First-principles data

formula	space group	functional	result
LaGaO3	Pm-3m	PBE	shear modulus (Hill average) 101.0 GPa; Young's modulus (Hill average) 254.7 GPa; elastic constant C11 304.0 GPa; elastic constant C12 114.1 GPa; elastic constant C44 105.3 GPa; Poisson's ratio (Hill average) 0.261
LaBiAl2O6	P-3m1	MACE-MPA-0+D3(BJ) (machine-learned potential)	shear modulus (Hill average) 28.43 GPa; Young's modulus (Hill average) 80.42 GPa; elastic constant C11 151.8 GPa; elastic constant C12 149.4 GPa; elastic constant C13 144.4 GPa; elastic constant C33 289.6 GPa